Calculated properties

CrGa2AlO6 (R3), Ni substituting for Cr, 1 in 4 by r2SCAN → lattice parameter a 4.926 Å, unit-cell edge length c 13.34 Å, ⟨d⟩ from the doped site to its 6 NNs 2.016 Å, atomic volume change ΔΩ/Ω_0 -0.314 %
CaRh2Ge2 (calcium rhodium germanide) (P4/nmm) by r2SCAN → lattice parameter a 4.220 Å, unit-cell edge length c 10.01 Å, mass per unit volume 7.292 g/cc, avg. NN distance r_NN 2.609 Å, closest atom–atom distance 2.448 Å